Simulation summary

## Nb19Ge5 (space group P-3), (10-14) surface
DFT-r2SCAN results
electron work function: 3.83 eV

## lithium lanthanum selenide Li2La3Se4 (space group R-3m, No. 166)
r2SCAN+rVV10 results
density ρ: 5.55 g/cc
signed distance to the hull of all other phases (positive above): 34 meV/atom
cohesive energy: 4.92 eV per atom
electronic density of states at the Fermi level N(EF): 0.50 per eV per atom

## barium bismuth oxide Ba6Bi3O2 (space group I4/mmm, No. 139)
r2SCAN+rVV10 results
atomic volume: 36.3 Å³ per atom

## Rb2HgZn2GeTe6 (space group P21, No. 4), (10-1) surface
r2SCAN+rVV10 results
surface energy: 0.15 J/m²